Calculated properties

Q: What does r²SCAN+rVV10 give for the reaction Hf(NMe2)4 → C8H23HfN4* + H* (by C-H scission; Hf(NMe2)4 = tetrakis(dimethylamido)hafnium) at a full inhibitor layer of 1-hexyne (bound by BuCCH → C6H9* + ½ H2; 5.4 per nm²), less one molecule per cell, on bare (110) face of tungsten (1.48 nm² cell)?
A: The Bader charge of the reacting W atom at the transition state is 0.53 e, the Bader charge of the reacting C atom at the transition state is 0.52 e and the Bader charge of the reacting H atom at the transition state is -0.27 e.